First-principles data

crystal  case  method  remark  reactive adsorption energy relative to the gas-phase molecule (negative = exothermic) [eV]
atomic N adsorbed on GaN(0001), with NH₂ on three in four of the top Ga atoms and NH₃ on the rest  coverage 0.95 per nm², reacted: N2H2 (with NH2 from the surface, on Ga)  HSE06-D3//r2SCAN+rVV10  not checked against measurements; the slab has an unscreened polarization field; other products may be lower  -2.58